Formula  Space group  Case  Method  Ionization energy [eV]
Sr$_{2}$HfSnO$_{6}$  No. 87  (100) surface plane, slab thickness = 11.5 Å  DFT (PBEsol)  5.81
HfSnO$_{4}$  No. 109  (110) surface plane, slab thickness = 4.8 Å  r2SCAN meta-GGA  8.09
Cs$_{2}$SiF$_{6}$  No. 225  (110) surface plane, slab thickness = 12.5 Å  DFT-LDA  8.00
ScTlSe2  R-3m  (11-20) surface, 5.9 Å film  DFT (PBE)  4.32